Computed values

compound & space group & method & volume [Å³/atom] \\
\hline
Sc$_3$Mo & Immm & DFT-PBEsol & 20.0 \\
ordered CdS$_{0.75}$Se$_{0.25}$ & Cm & DFT-r2SCAN & 26.2 \\
CaAu$_3$Ga$_2$ & Cmmm & DFT-PBEsol & 19.0 \\
InB$_4$P$_5$ & Imm2 & SevenNet-0 (machine-learned potential) & 13.8 \\
Zr$_2$GaC & C2/m & HSE03 & 16.8 \\
CuNO$_3$ (cuprous nitrate) & R$\bar{3}$c & HSEsol & 10.1 \\
ordered Cd$_{0.5}$Zn$_{0.5}$SiAs$_2$ & I$\bar{4}$ & DFT-r2SCAN & 22.7 \\
TiV2 & Fd-3m & DFT-PBEsol & 14.4 \\